Calculated properties

At the DFT-r2SCAN level, the (010) surface of Zr2Se (Pnnm) (ending in Se (out of ZrSe) over Zr, Zr (out of ZrSe), Se, Zr, Zr2Se, Zr, Zr, Zr2Se, Zr, Se, ZrSe, Zr, Zr, ZrSe and Se) shows a mean in-plane tensile surface stress of 0.7 N/m. According to DFT-r2SCAN, the (100) surface plane of SmAuAl (Pnma) (outermost layer Sm, subsurface Al) has a mean in-plane tensile surface stress of 0.5 N/m. According to DFT-r2SCAN, the (11-1) surface plane of Ti₅S₈ (C2/m) (outermost layer 2 S, subsurface 2 Ti) has a mean in-plane tensile surface stress of 0.5 N/m. At the DFT-r2SCAN level, the (001) surface plane of Sr₂RuO₅ (Pnma) (outermost layer Sr, subsurface O) shows a mean in-plane tensile surface stress of 0.1 N/m. According to DFT-r2SCAN, the (001) surface plane of Hf₄CoP (P4/mcc) (outermost layer half a layer of CoP, subsurface 4 Hf) has a mean in-plane tensile surface stress of 1.1 N/m. According to DFT-r2SCAN, the (001) surface plane of NdGeSi (Imma) (outermost layer Ge, subsurface Nd) has a mean in-plane tensile surface stress of -1.2 N/m. At the DFT-r2SCAN level, the (010) surface plane of CuGaSeS (Cc) (outermost layer Cu, subsurface GaSeS) shows a mean in-plane tensile surface stress of 0.4 N/m. At the DFT-r2SCAN level, the (0001) surface plane of HfMn₂ (P6₃/mmc) (outermost layer half a layer of Mn, subsurface Hf) shows a mean in-plane tensile surface stress of 0.4 N/m. At the r2SCAN+rVV10 level, the (010) surface plane of Ba₂SnTe₅ (Pnma) (outermost layer half a layer of SnTe, subsurface Te) shows a mean in-plane tensile surface stress of 0.6 N/m. At the DFT-r2SCAN level, the (100) surface plane of Cu₂PSe₄ (I-42m) (outermost layer 2 Se, subsurface Cu₂P) shows a mean in-plane tensile surface stress of 0.0 N/m. At the DFT-r2SCAN level, the (100) surface of Ca6Cu2Sn7 (C2/m) (ending in Ca over Sn) shows a mean in-plane tensile surface stress of 0.3 N/m. At the DFT-r2SCAN level, the (11-20) surface of La3Pd4 (R-3) (ending in half a plane of Pd over La, Pd, La, Pd, La, 2 Pd, La and Pd) shows a mean in-plane tensile surface stress of 0.6 N/m. According to DFT-r2SCAN, the (101) surface plane of Y₃Ni₄B₄C₃ (I4/mmm) (outermost layer half a layer of Y, subsurface Ni, B, C and Y) has a mean in-plane tensile surface stress of 0.7 N/m. According to DFT-r2SCAN, the (101) surface plane of SrZnPF (P4/nmm) (outermost layer P, subsurface ZnF) has a mean in-plane tensile surface stress of 0.7 N/m. At the DFT-r2SCAN level, the (10-10) surface plane of Y₃Rh₂AgIn₃ (P-62m) (outermost layer half a layer of YAgIn, subsurface In) shows a mean in-plane tensile surface stress of 1.2 N/m. At the DFT-r2SCAN level, the (111) surface of Co3SnB (Pm-3m) (ending in half a plane of B over Co3Sn) shows a mean in-plane tensile surface stress of 2.7 N/m. At the DFT-r2SCAN level, the (010) surface plane of sodium cyanide phase III (outermost layer NaCN, subsurface NaCN) shows a mean in-plane tensile surface stress of 0.4 N/m. According to DFT-r2SCAN, the (010) surface plane of ε-Au₃In (outermost layer half a layer of Au, subsurface AuIn) has a mean in-plane tensile surface stress of 1.0 N/m. According to r2SCAN+U, the (0001) surface of GaVO3 (P63/mmc) (ending in half a plane of GaO over O) has a mean in-plane tensile surface stress of 5.5 N/m. According to DFT-r2SCAN, the (100) surface of Ba3Ga4Si2 (C2/m) (ending in half a plane of Ba over Ga and Si) has a mean in-plane tensile surface stress of 0.1 N/m. At the DFT-r2SCAN level, the (11-20) surface plane of GaRuF₆ (R-3) (outermost layer 2 F, subsurface F) shows a mean in-plane tensile surface stress of 0.1 N/m. At the r2SCAN+rVV10 level, the (011) surface plane of C₅H₁₀N₇NaO₂ (P-1) (outermost layer H (out of NaC₃H₂N), subsurface H (out of CH₂), H (out of HN), CO (out of CNO), N, H, N (out of CNO), N (out of HN), CH (out of CH₂), NaC₃HN (out of NaC₃H₂N) and HN) shows a mean in-plane tensile surface stress of 0.1 N/m. According to r2SCAN+U, the (01-12) surface plane of CoMoF₆ (R-3) (outermost layer half a layer of F, subsurface 2 F and CoMo) has a mean in-plane tensile surface stress of 0.1 N/m. At the DFT-r2SCAN level, the (103) surface of La2Sc2Sn2O (I4/mmm) (ending in half a plane of ScO over Sn) shows a mean in-plane tensile surface stress of 0.6 N/m.